HSE06+D3 run on Sb6Se6TeS2 [Cm] finished: energy of mixing from Sb2Se2Te and Sb2Se2S in the R3m structure = 0.137 meV/atom